DFT results

formula; space group; case; method; result
OsO2; P42/mnm, #136; -; DFT (PBE); electronic density of states near the Fermi level (within about 0.2 eV) 0.483 states/eV per atom
Ga3Pt; Pm-3n; -; DFT (PBEsol); electronic density of states near the Fermi level (within about 0.2 eV) 0.392 states/eV per atom
Nb2ZrC3; P-3m1, #164; on the lattice of Hf2ZrC3; optB88-vdW; electronic density of states near the Fermi level (within about 0.2 eV) 0.335 states/eV per atom
Ru2Rh; P-3m1, #164; -; DFT (r2SCAN); "electronic density of states near the Fermi level (within about 0.2 eV) 1.005 states/eV per atom; average band velocity magnitude at EF 5.606 10⁵ m/s"
AlB2-type ScB2; P6/mmm; +0.75% shear strain between [11-20] and [1-100]; WC; "electronic density of states near the Fermi level (within about 0.2 eV) 0.307 states/eV per atom; average band velocity magnitude at EF 6.031 10⁵ m/s"
AuIn2; Fm-3m; -3% biaxial strain in the (001) plane; DFT (PBEsol); "electronic density of states near the Fermi level (within about 0.2 eV) 0.333 states/eV per atom; average band velocity magnitude at EF 11.44 10⁵ m/s; intraband plasma frequency ωp (isotropic average) 7.519 eV; unscreened plasma energy in the basal plane 7.371 eV; ħω_p,c 7.806 eV; orientation-averaged ρλ product 11.08 10⁻¹⁶ Ω m²"
θ-TaN; P-6m2; +1.5% uniaxial strain along [0001]; DFT (LDA); "electronic density of states near the Fermi level (within about 0.2 eV) 0.035 states/eV per atom; elastic strain energy 5.872 meV/atom; uniaxial stress (tension positive) 11.91 GPa"
cubic Laves phase MgCu2; -; -; PW91; electronic density of states near the Fermi level (within about 0.2 eV) 0.407 states/eV per atom
cubic ZrC; -; at 12 GPa; SCAN; electronic density of states near the Fermi level (within about 0.2 eV) 0.131 states/eV per atom
Hf2CO; P-3m1, #164; -; PW91; "electronic density of states near the Fermi level (within about 0.2 eV) 0.241 states/eV per atom; average band velocity magnitude at EF 4.029 10⁵ m/s"
PdAuSn; I4/mmm; on the lattice of CuAuSn; DFT (PBE); electronic density of states near the Fermi level (within about 0.2 eV) 0.452 states/eV per atom
CsCl-type LiAg; Pm-3m, #221; -; DFT (r2SCAN); "electronic density of states near the Fermi level (within about 0.2 eV) 0.272 states/eV per atom; intraband plasma frequency ωp (isotropic average) 7.709 eV; orientation-averaged ρλ product 9.876 10⁻¹⁶ Ω m²"
rock salt LaS; -; -; DFT (r2SCAN); "electronic density of states near the Fermi level (within about 0.2 eV) 0.552 states/eV per atom; average band velocity magnitude at EF 7.264 10⁵ m/s; intraband plasma frequency ωp (isotropic average) 5.841 eV; orientation-averaged ρλ product 11.25 10⁻¹⁶ Ω m²"
inverse perovskite Sc3InC; -; -; DFT (r2SCAN); electronic density of states near the Fermi level (within about 0.2 eV) 0.105 states/eV per atom
W3Ag; Pm-3m; -; DFT (r2SCAN); "electronic density of states near the Fermi level (within about 0.2 eV) 0.503 states/eV per atom; average band velocity magnitude at EF 6.756 10⁵ m/s"
Ti2InC MAX phase; -; -; DFT (PBE); electronic density of states near the Fermi level (within about 0.2 eV) 0.308 states/eV per atom